Calculated properties

Within r²SCAN+rVV10, RuO4 adsorbed on a full inhibitor layer of HCOOH (bound by HCOOH + OH* → CHO2* + H2O; 1.4 per nm²) on methylated amorphous SiO2 (a model of SiOCH), with 2.8 Si-CH3 and 1.4 OH per nm² (1.45 nm² cell) (remark: not checked against measurements; one patch of a glass that a learned potential made; the slab may have a lower form) is found to have an E_ads of the molecule (negative = bound) of -0.56 eV.
Tricarbonyl(trimethylenemethane)ruthenium adsorbed on a full inhibitor layer of hexanethiol (bound by HexSH → C6H13S* + ½ H2; 5.7 per nm²), less one molecule per cell, on Ru (0001), bare (surface cell area 1.57 nm²) was studied in r²SCAN+rVV10 (remark: not checked against measurements), where its E_ads of the molecule (negative = bound) equals -0.59 eV.
Tricarbonyl(trimethylenemethane)ruthenium adsorbed on a full inhibitor layer of acetylacetone (enol) (bound by Hacac + NH2* → C5H7O2* + NH3; 3.4 per nm²) on amorphous Si3N4 with 4.3 NH2 and 4.3 NH per nm² (1.16 nm² cell) was studied in optB88-vdW//r²SCAN+rVV10 (remark: not checked against measurements; one patch of a glass that a learned potential made; the slab has a lower form), where its E_ads of the molecule (negative = bound) equals -0.64 eV.
H2O adsorbed on a full inhibitor layer of methanesulfonic acid (bound by MeSO3H → CH3SO3* + ½ H2; 6.1 per nm²) on W (110), bare (surface cell area 1.48 nm²) was studied in r²SCAN+rVV10 (remark: this method missed its lab check on layers' densities and losses; includes a rearrangement of the surface), where its E_ads of the molecule (negative = bound) equals -1.36 eV.